DFT results

PBE predicts that Al substituting for Si (site 3 of 8) in Hf3Zr3Pd2Si8 (space group Pm) (12.5% Al) has an electronic density of states near the Fermi level (within about 0.4 eV) of 0.404 states/eV per atom.

PW91 gives Ir₇Sc₄Si₆ (space group Im3̄m) an electronic density of states near the Fermi level (within about 0.4 eV) of 0.421 states/eV per atom.

PBE+D3(BJ) gives neutral W_Mo (site 2 of 2) in Mo₂Se₈TaW (space group Pmm2) (24-atom simulation cell) (remark: doubtful) an electronic density of states near the Fermi level (within about 0.4 eV) of 0.273 states/eV per atom.

AM05 predicts that La₂S₃Sc (space group Immm) has an electronic density of states near the Fermi level (within about 0.4 eV) of 0.561 states/eV per atom.

PBEsol gives neutral V_N in CNNbTa (space group R3m) (28-atom simulation cell) an electronic density of states near the Fermi level (within about 0.4 eV) of 0.323 states/eV per atom.

optB88-vdW gives Ge₃Sn (space group P4̄m2) an electronic density of states near the Fermi level (within about 0.4 eV) of 0.059 states/eV per atom.

PBE predicts that Se₄TaW (space group P6̄m2) (ε_biaxial = +0.5%, strain plane (0001)) has an electronic density of states near the Fermi level (within about 0.4 eV) of 0.363 states/eV per atom.

PBEsol predicts that NiPd₂Pt (space group R3m) (remark: doubtful) has an electronic density of states near the Fermi level (within about 0.4 eV) of 1.366 states/eV per atom.

AM05 predicts that CNNb₂ (space group P4/mmm) (remark: doubtful) has an electronic density of states near the Fermi level (within about 0.4 eV) of 0.454 states/eV per atom.

r2SCAN predicts that W_Co in cubic Laves phase Co₂Zr (on 1 of 16 sublattice sites) has an electronic density of states near the Fermi level (within about 0.4 eV) of 1.164 states/eV per atom.

PBE predicts that rhombohedral CNi₃ has an electronic density of states near the Fermi level (within about 0.4 eV) of 0.588 states/eV per atom.

PBEsol gives IrSe₂ (space group Pa3̄) an electronic density of states near the Fermi level (within about 0.4 eV) of 0.700 states/eV per atom.